Computed values

Sc3CuGa5 intermetallic in P-62m, no. 189 by r2SCAN meta-GGA -> cell volume per atom 17.0 Å^3/atom
tetragonal perovskite PbVO3 by r²SCAN+U -> net magnetic moment μ 0.00 μB per atom
PtSbS in P213, no. 198, 121Sb Mössbauer spectrum by r2SCAN meta-GGA -> Sb Mössbauer isomer shift with respect to InSb -1.75 mm/s, Sb Mössbauer quadrupole coupling constant e²qQ -12.73 mm/s, principal component of the electric field gradient at the antimony site 29.0 ×10²¹ V/m², EFG asymmetry parameter η at the Sb site 0.00
ZrSn3 in Cmcm by r2SCAN meta-GGA -> volume-normalised absorption cross-section of a small spherical particle in water over 400–700 nm 11 μm²/μm³, volume-normalised absorption cross-section of a small spherical particle in water over 700–1350 nm 3.6 μm²/μm³